DFT results

Task: estimate the LAK on r²SCAN geometries result for Zn-site-doped ZnO (P63mc, [Ta]/([Ta]+[Zn]) = 2.78%, N_Ta = 1.2×10²¹ cm⁻³) (periodically repeated neutral impurity with 3m point symmetry, at the pure host's r2SCAN lattice constants, SOC not included) (remark: not checked against measurements; its carriers are neither clearly free nor bound).
Answer: shift of the valence band maximum on doping, referenced to the host atomic cores -0.035 eV, unfolded spectral weight of the valence band maximum 77 % and Ta character of the VBM 0.1 %

Task: estimate the HSE06 on r²SCAN geometries result for C2/m β-Ga2O3 with 4.17% Ti-for-Ga substitution (1.6×10²¹ dopants per cm³) (neutral impurity under periodic boundary conditions, site surrounded by 6 O, site-symmetry group m (C_s), cell held at the undoped r2SCAN lattice, without spin-orbit coupling) (remark: not checked against measurements).
Answer: shift of the valence band maximum on doping, referenced to the host atomic cores -0.008 eV, unfolded spectral weight of the valence band maximum 99 %, Ti character of the VBM 0.1 %, valence band edge spin splitting (minority minus majority) -0.003 eV, shift of the conduction band minimum on doping, referenced to the host atomic cores 0.131 eV and conduction-band-edge spectral weight after doping 97 %